Computed values

HfIrCoZn (space group F$\bar{4}$3m) was studied in PBEsol, where its calculated band gap equals 0.00 eV.
Within r2SCAN+D3(BJ)-ATM, a 2D sheet of yttrium tribromide (space group R$\bar{3}$) (4L) is found to have an ionization energy of 7.76 eV.
the (110) RuPt surface (space group P4/nmm) (3.8-Å-thick slab) was studied in HSE06 (remark: doubtful: it includes the strain energy of another functional's geometry), where its surface energy equals 2.59 J/m2.
the (110) LaNiCu$_2$ surface (space group P$\bar{1}$) (12.1-Å-thick slab) was studied in PBEsol, where its density of states within about 0.2 eV of the Fermi level equals 0.514 states/eV per atom.
Within rev-vdW-DF2, AuAl (space group Pnma) is found to have a density of states within about 0.4 eV of the Fermi level of 0.241 states/eV per atom.
Within r2SCAN+SOC, V$_{\mathrm{Zr}}^{×}$ (3-fold site) in Hf$_2$Zr$_3$N$_4$ (space group P$\bar{3}$m1) (vs. pure elements, 36 atoms/cell) (remark: doubtful: it includes the strain energy of another functional's geometry) is found to have a defect formation energy of 3.51 eV.
Within r²SCAN, Na$_{\mathrm{Ta}}$ in α-ditantalum carbide (1 in every 18 substituted) is found to have a substitution energy of 4.51 eV.
V$_{\mathrm{In}}^{×}$ (site 1 of 3) in ScIn$_6$AlN$_8$ (space group C2/m) (vs. pure elements, 32 atoms/cell) was studied in MACE-MPA-0 (machine-learned potential), where its defect formation energy equals 1.96 eV.